At the DD-r2SCANH level, KB2AsO6 [#148] shows a calculated electronic band gap of 7.86 eV.
At the HSE06+D3(BJ) level, Sn2SiS3Se3 [P3m1] (on the lattice of Sn2GeS3Se3) shows a calculated electronic band gap of 1.27 eV.